DFT results

unsupported 6-cation-layer HfO2 (111) slab cleaved from the monoclinic P21/c phase, bare, doped with 1 Si for Hf per 49 Å² cell, dopants in the outermost cation layer / r2SCAN on r2SCAN+rVV10 geometries (remark: the same calculation in r2SCAN+rVV10 missed its lab check) / E_seg(Si) relative to a mid-film site (negative means segregation is preferred): -1.814 eV per Si
free-standing GeO2(110) thin film (rutile, P42/mnm, 6 cation layers), 2×1 cell, bare, doped with 1 Si for Ge per 36 Å² cell, dopants in the outermost cation layer / one-shot HSE06 on r2SCAN+rVV10 orbitals and geometries (remark: the same calculation in r2SCAN+rVV10 missed its lab check) / E_seg(Si) relative to a mid-film site (negative means segregation is preferred): 0.154 eV per Si
antipolar Pbca Hf0.5Zr0.5O2 (001) slab in vacuum (6 cation layers), indexed on a 10.0 × 5.2 × 5.1 Å cell, Hf and Zr in alternate planes, bare, doped with 1 Si for Hf per 53 Å² cell, dopants in the second cation layer / r2SCAN on r2SCAN+rVV10 geometries (remark: the same calculation in r2SCAN+rVV10 missed its lab check) / E_seg(Si) relative to a mid-film site (negative means segregation is preferred): -1.447 eV per Si